Formula	Space group	Method	Average volume per atom [A^3/atom]
Pt2CuZn	Fm-3m	HSE06	13.8